Computed values

Within r²SCAN, a Zn atom (bonded to 5 O; 2.66 Å from the defect) at interstitial H (charge -1; as a hydroxyl; nearest metals Ga at 2.3 Å, Ga at 2.4 Å, Zn at 2.4 Å, In at 2.6 Å and Zn at 2.7 Å) in a-InGaZnO4 (remark: not checked against measurements; a learned potential made the glass; it may ionize in a larger cell; metals trap two of the electrons, and in HSE06 such forms are almost never as stable as charge +1; includes a lasting rearrangement of the glass; without the cell's charged background, about 0.2 eV higher per unit of positive charge; with the core hole its sign may differ) is found to have an initial-state Zn 1s binding-energy shift (relative to its element's mean in the defect-free film) of -0.47 eV and an initial-state Zn 1s binding-energy shift (relative to the same atom without the defect) of 0.02 eV.
the reaction Os(OH)(g) → Os(g) + OH(g) was studied in B2GP-PLYP-D3(BJ)//ωB97X-D3(BJ) (remark: not checked against measurements; includes a large, rough spin-orbit shift), where its bond dissociation energy at 0 K equals 3.63 eV.